Ac₃Ba₂AsS₄ (I4/mmm, tetragonal); r²SCAN; calculated density: 6.20 g cm⁻³; cohesive energy (E_coh): 5.19 eV per atom; D(EF): 0.315 per eV per atom
IrTi₁₁O₂₄ (Pmmm, orthorhombic); r2SCAN+U; calculated density: 4.85 g cm⁻³; energy above the lowest-energy combination of other phases: 27 meV/atom
ZrSb (Cmcm, orthorhombic); r²SCAN; calculated density: 7.35 g cm⁻³; energy above the lowest-energy combination of other phases: 171 meV/atom; cohesive energy (E_coh): 4.75 eV per atom; D(EF): 0.70 per eV per atom
Ruddlesden-Popper ZrBa₂O₄; r²SCAN; calculated density: 6.02 g cm⁻³; energy above the lowest-energy combination of other phases: -9 meV/atom; cohesive energy (E_coh): 6.40 eV per atom
MgSrSbCl (P4/nmm, tetragonal); r2SCAN+rVV10; calculated density: 4.03 g cm⁻³; energy above the lowest-energy combination of other phases: 41 meV/atom; cohesive energy (E_coh): 3.61 eV per atom
MgTb₁₈Pb₈I₁₈ (P3̄m1, trigonal); r2SCAN+rVV10; calculated density: 7.16 g cm⁻³; energy above the lowest-energy combination of other phases: 34 meV/atom; D(EF): 0.24 per eV per atom
PbIn₃AuNa (Cmcm, orthorhombic); revTPSS; calculated density: 8.49 g cm⁻³; D(EF): 0.29 per eV per atom
SnZr₄B₂N₂ (P6₃mc, hexagonal); r²SCAN; calculated density: 7.17 g cm⁻³; energy above the lowest-energy combination of other phases: 23 meV/atom; cohesive energy (E_coh): 6.65 eV per atom; D(EF): 0.22 per eV per atom
CuYCa₂S₄ (Pnma, orthorhombic); r²SCAN; calculated density: 3.33 g cm⁻³; energy above the lowest-energy combination of other phases: 51 meV/atom; cohesive energy (E_coh): 4.99 eV per atom
AuAc₃SiSe₇ (P6₃, hexagonal); r2SCAN+rVV10; calculated density: 7.32 g cm⁻³; energy above the lowest-energy combination of other phases: -43 meV/atom; cohesive energy (E_coh): 4.96 eV per atom
Nb4P2N3 (P-3m1); r²SCAN; calculated density: 7.04 g cm⁻³; energy above the lowest-energy combination of other phases: 198 meV/atom; cohesive energy (E_coh): 6.17 eV per atom; D(EF): 0.40 per eV per atom
Ta₃CuS₆ (P6₃22, hexagonal); r²SCAN; calculated density: 7.45 g cm⁻³; cohesive energy (E_coh): 5.66 eV per atom; D(EF): 0.503 per eV per atom